Computed values

With MACE-MPA-0 (machine-learned potential), we obtain for Hf6ZrTi2 in P6/mmm a volume of 21 Å³/atom.

With r²SCAN, we obtain for TiIn7As5Sb3 in Cm (intermediate pair) (remark: doubtful: the cells may differ in a second way, such as a distortion that only some of them made, so their differences needn't come from the stated change) an interaction energy of the pair (negative for attraction) of 0.235 eV.